Calculated properties

Co2Pd (P-3m1), (11-20) surface, 6.6 Å film by RPBE -> magnetic moment 1.35 μ_B/atom
AgCo3 (Pmmn), (100)-oriented surface, 6.2 Å film by PBE -> magnetic moment 1.31 μ_B/atom